Task: estimate the r²SCAN result for VMn2GaO6 (R3) (+0.8% biaxial strain in the (0001) plane).
Answer: density of states within about 0.2 eV of the Fermi level 0.258 states/eV per atom, spin polarisation near the Fermi level 100 %, largest spin moment on one atom 4.150 μB, energy relative to the unstrained cell 1.362 meV/atom and mean in-plane stress, positive in tension 2.708 GPa

Task: estimate the OFR2 result for Pt3Ge (I4/mcm) (6 GPa) (remark: doubtful: the average over energy may be far from the value at the Fermi level itself, and can even change the other way).
Answer: density of states within about 0.2 eV of the Fermi level 0.246 states/eV per atom

Q: What does PBEsol give for Ti2NbRu3 (Amm2) (on the lattice of Ti2NbCo3)?
A: The density of states within about 0.2 eV of the Fermi level is 1.143 states/eV per atom.

Q: What does vdW-DF3-opt2 give for Nb2CrAg (P4/mmm)?
A: The density of states within about 0.2 eV of the Fermi level is 1.050 states/eV per atom and the mean Fermi velocity is 2.555 10⁵ m/s.

Task: estimate the PBEsol result for TaCu (P4/nmm).
Answer: density of states within about 0.2 eV of the Fermi level 0.757 states/eV per atom, mean Fermi velocity 4.583 10⁵ m/s, shear modulus (Hill average) 43.77 GPa, Young's modulus (Hill average) 121.9 GPa, Poisson's ratio (Hill average) 0.393 and longitudinal speed of sound in a polycrystal 4.226 km/s

Task: estimate the HSE06 result for CaLaGaSi (Amm2).
Answer: density of states within about 0.2 eV of the Fermi level 0.308 states/eV per atom, mean Fermi velocity 3.991 10⁵ m/s, shear modulus (Hill average) 38.92 GPa, Young's modulus (Hill average) 94.85 GPa, Poisson's ratio (Hill average) 0.218 and longitudinal speed of sound in a polycrystal 4.953 km/s

Task: estimate the HSE06 result for MoPt4Ni4 (I4/mmm).
Answer: density of states within about 0.2 eV of the Fermi level 0.611 states/eV per atom

Task: estimate the vdW-DF result for RhCo2Cu2Al (Imm2).
Answer: density of states within about 0.2 eV of the Fermi level 0.945 states/eV per atom, spin polarisation near the Fermi level -44.32 % and largest spin moment on one atom 1.455 μB

Q: What does r²SCAN give for Fe5Ir (Cmmm) (2.5 GPa)?
A: The density of states within about 0.2 eV of the Fermi level is 0.504 states/eV per atom, the spin polarisation near the Fermi level is -38.18 % and the largest spin moment on one atom is 2.837 μB.

Q: What does PBEsol give for Cu2NiSn3 (Cmmm)?
A: The density of states within about 0.2 eV of the Fermi level is 0.414 states/eV per atom, the shear modulus (Hill average) is 35.85 GPa, the Young's modulus (Hill average) is 96.05 GPa, the Poisson's ratio (Hill average) is 0.340, the longitudinal speed of sound in a polycrystal is 4.203 km/s and the transverse speed of sound in a polycrystal is 2.071 km/s.

Task: estimate the r²SCAN result for Sn4N (Cmce).
Answer: density of states within about 0.2 eV of the Fermi level 0.371 states/eV per atom

Task: estimate the HLE17 result for Ti6Pb2O (P-3m1).
Answer: density of states within about 0.2 eV of the Fermi level 1.089 states/eV per atom

Q: What does PBEsol give for Ti4CuNi (P4/mmm) (2 GPa)?
A: The density of states within about 0.2 eV of the Fermi level is 0.613 states/eV per atom.

Q: What does r²SCAN+SOC give for Sc3C2 (P-3m1)?
A: The density of states within about 0.2 eV of the Fermi level is 0.326 states/eV per atom.

Q: What does MS-PBEl give for KCu4S3 (P4/mmm) (-1% biaxial strain in the (001) plane)?
A: The density of states within about 0.2 eV of the Fermi level is 0.472 states/eV per atom.

Q: What does r²SCAN give for TiRh4Zn2Ge (P4/mmm) ((001) in-plane biaxial strain of +2%, no out-of-plane cell relaxation)?
A: The density of states within about 0.2 eV of the Fermi level is 0.327 states/eV per atom, the energy relative to the unstrained cell is 14.97 meV/atom and the mean in-plane stress, positive in tension is 8.243 GPa.